Formula & Space group & Case & Functional & Remark & Result \\
\hline
orthorhombic AlV5 & Cmmm, orthorhombic & at a pressure of 5 GPa & rMS-RPBEl & - & electronic density of states near the Fermi level (within about 0.2 eV) 0.997 states/eV per atom \\
tetragonal ZnAg2Se4 & I41/a, tetragonal & in the Ag2CdSe4 lattice & r²SCAN & - & wavenumber of the lowest-lying optical phonon at the Brillouin zone centre (negative if imaginary) -40.74 1/cm \\
orthorhombic IrMoGeSi & Cmmm, orthorhombic & - & HSE06 & - & V/N 13.8 Å³/atom \\
tetragonal SnHgCu2Te4 & I-42m, tetragonal & - & PET-OMAD-S (machine-learned potential) & without LO-TO splitting & ω_max(Γ) 180 1/cm \\
tetragonal CrWHf4 & P4/mmm, tetragonal & - & optB86b-vdW+SOC & - & electronic density of states near the Fermi level (within about 0.2 eV) 1.629 states/eV per atom; largest atomic spin magnetic moment 1.508 Bohr magnetons; maximum absolute site-resolved orbital moment m_orb 0.084 Bohr magnetons \\
tetragonal Cs2PoBr5Cl & I4mm, tetragonal & - & GGA-PBEsol & - & V/N 36.0 Å³/atom \\
trigonal Ga3AlSe4F4 & P3m1, trigonal & - & rVV10 & - & elastic stiffness coefficient c13 16.72 GPa; elastic stiffness coefficient c33 38.40 GPa; elastic stiffness coefficient c44 10.94 GPa; Poisson's ratio (Hill) 0.277 \\
CsRb5C2O6F2 & Pm & - & r²SCAN & - & V/N 19.2 Å³/atom \\
orthorhombic SrBaSb2O4Cl2 & Amm2, orthorhombic & - & TM & - & V/N 19.5 Å³/atom \\
triclinic NbS2F2 & P-1, triclinic & - & r²SCAN & doubtful: it includes the strain energy of another functional's geometry & enthalpy of formation -2.00 eV atom⁻¹ \\
orthorhombic ordered Ge0.5Sn0.5 & Pmma, orthorhombic & - & GFN1-xTB (tight binding) & - & V/N 28.3 Å³/atom \\
Fe2Ga2S5 & P-3m1 & -1.2% uniaxial strain along [11-20] & PBEsol+SOC & not the ground state & magnetization M 0.82 μB per atom \\